Relaxed structures from a DFT study of the aqueous equilibrium [Pt(NH2OH)(H2O)3]²⁺ + NH2OH ⇌ [Pt(NH2OH)2(H2O)2]²⁺ + H2O; ligand, in any protonation state: hydroxylamine

They can include metastable forms and fragments. Learned potentials proposed many of the starting structures.

A dissolved species (10 H, 2 N, 4 O and 1 Pt atoms, charge +2, singlet), relaxed in B3LYP-D4 in a continuum of water:
17
pbc="F F F"
Pt 0.271 -0.103 -0.321
N -1.32 -0.726 0.76
O -1.161 -1.968 1.413
H -2.121 -0.873 0.13
H -1.615 -0.023 1.453
N -0.242 1.836 -0.068
O -1.61 2.009 0.232
H 0.318 2.24 0.698
H -0.024 2.36 -0.929
O 0.841 -2.079 -0.665
O 1.897 0.564 -1.45
H -0.487 -1.823 2.105
H -1.725 2.937 0.513
H 0.422 -2.694 -0.032
H 1.803 -2.216 -0.579
H 2.745 0.485 -0.976
H 2.008 0.076 -2.286

A dissolved species (10 H, 2 N, 4 O and 1 Pt atoms, charge +2, singlet), relaxed in B3LYP-D4 in a continuum of water:
17
pbc="F F F"
Pt 0.313 -0.187 -0.297
N -1.345 -0.77 0.701
O -1.234 -1.991 1.402
H -2.106 -0.933 0.027
H -1.681 -0.043 1.35
N -0.191 1.762 -0.092
O -1.575 1.95 0.111
H 0.318 2.164 0.709
H 0.089 2.282 -0.936
O 0.868 -2.176 -0.589
O 2.051 0.323 -1.338
H -0.59 -1.832 2.118
H -1.7 2.879 0.381
H 0.45 -2.779 0.056
H 1.83 -2.314 -0.511
H 1.878 0.704 -2.218
H 2.626 0.96 -0.875

A dissolved species (10 H, 2 N, 4 O and 1 Pt atoms, charge +2, singlet), relaxed in B3LYP-D4 in a continuum of water:
17
pbc="F F F"
Pt -0.013 0.436 -0.195
N -0.79 -1.112 0.853
O -2.193 -1.009 0.972
H -0.377 -1.127 1.798
H -0.563 -2.006 0.394
N 1.706 -0.582 -0.516
O 1.512 -1.979 -0.555
H 2.117 -0.28 -1.412
H 2.382 -0.363 0.231
O 0.811 2.003 -1.291
O -1.766 1.528 0.061
H -2.462 -1.565 1.728
H 2.397 -2.391 -0.541
H 0.185 2.392 -1.929
H 1.116 2.74 -0.73
H -1.639 2.335 0.593
H -2.421 0.98 0.54

A dissolved species (10 H, 2 N, 4 O and 1 Pt atoms, charge +2, singlet), relaxed in B3LYP-D4 in a continuum of water:
17
pbc="F F F"
Pt 0.422 -0.073 -0.21
N -1.212 -0.65 0.837
O -1.376 -2.052 0.814
H -2.06 -0.213 0.448
H -1.118 -0.343 1.817
N -0.268 1.827 -0.327
O -1.677 1.89 -0.37
H 0.063 2.368 0.486
H 0.11 2.271 -1.177
O 1.174 -2.011 -0.163
O 2.082 0.553 -1.3
H -1.945 -2.29 1.571
H -1.923 2.83 -0.27
H 0.527 -2.599 0.277
H 2.004 -2.087 0.343
H 2.885 0.641 -0.754
H 2.312 -0.061 -2.022

A dissolved species with 12 outer waters (34 H, 2 N, 16 O and 1 Pt atoms, charge +2, singlet), relaxed in B3LYP-D4 in a continuum of water:
53
pbc="F F F"
Pt -1.211 0.213 0.021
N -2.662 0.026 1.428
O -2.53 -1.017 2.377
H -3.575 -0.137 0.985
H -2.732 0.922 1.934
N -0.909 2.128 0.615
O -2.006 2.72 1.277
H -0.1 2.086 1.264
H -0.664 2.713 -0.205
O -1.383 -1.782 -0.581
O 0.297 0.513 -1.376
H -1.547 -1.108 2.567
H -1.623 3.454 1.86
H -2.176 -2.265 -0.193
H -0.585 -2.252 -0.186
H 1.177 0.631 -0.91
H 0.467 -0.222 -2.049
O 1.948 -0.334 -5.428
H 2.916 -0.367 -5.485
H 1.729 0.604 -5.546
O -3.398 -3.021 0.595
H -3.222 -2.587 1.455
H -3.217 -3.963 0.739
O -1.351 -2.693 -3.243
H -1.476 -2.42 -2.308
H -1.324 -3.662 -3.22
O 1.347 1.175 2.269
H 1.889 0.964 1.477
H 0.908 0.331 2.515
O 0.082 -1.282 2.789
H 0.393 -1.876 2.061
H 0.315 -1.731 3.617
O 1.003 -1.349 -3.066
H 0.225 -1.923 -3.273
H 1.338 -0.988 -3.923
O -0.097 3.259 -2
H -0.839 3.469 -2.588
H 0.054 2.3 -2.117
O -0.972 4.568 2.809
H -0.761 5.376 2.316
H -0.099 4.224 3.14
O 2.695 -1.982 -1.04
H 3.451 -2.536 -1.284
H 2.166 -1.844 -1.868
O 2.636 0.579 -0.13
H 3.332 1.148 -0.494
H 2.864 -0.346 -0.399
O 0.733 -2.823 0.609
H 1.525 -2.593 0.055
H 0.753 -3.785 0.725
O 1.38 3.518 3.634
H 1.424 3.335 4.584
H 1.409 2.632 3.194
